[harmonic transition-state theory on r2SCAN+rVV10//rev-vdW-DF2] CH3CCH(a) → CH3CC(a) + H(a) on the Ru(10-15) facet (remark: the same calculation in rev-vdW-DF2 missed its lab check on barriers): lg(k_fwd/s⁻¹) at 200 °C = 12.4, lg(k_fwd/s⁻¹) at 300 °C = 12.6, lg(k_fwd/s⁻¹) at 400 °C = 12.7, 300 °C reverse rate constant per site at unit coverages, log10(k/s⁻¹) = 6.8, log10 of the probability of reaction per surface impingement from the gas at 300 °C = 0.0